Simulation summary

At the ωB97M-V//ωB97X-D3(BJ) level, gaseous AlMe(NH2)2 (name: diamido(methyl)aluminium) (remark: not checked against measurements) shows an IP_ad of 8.95 eV.
According to CCSD(T)//ωB97X-D3(BJ), gaseous FeF(CO) (name: carbonylfluoroiron) (remark: not checked against measurements) has an IP_ad of 7.89 eV, an EA (vertical) of 1.30 eV, an electron affinity (adiabatic) of 1.52 eV and a vertical electron detachment energy of the anion of 1.59 eV.
At the ωB97M-V//ωB97X-D3(BJ) level, gaseous WO2Et (name: ethyldioxotungsten) (remark: not checked against measurements) shows an IP_ad of 8.33 eV.
According to CCSD(T)//ωB97X-D3(BJ), gaseous IrS3 (name: iridium trisulfide) (remark: not checked against measurements; lacks the spin-orbit correction) has an adiabatic ionization energy (rearranged cation) of 9.18 eV.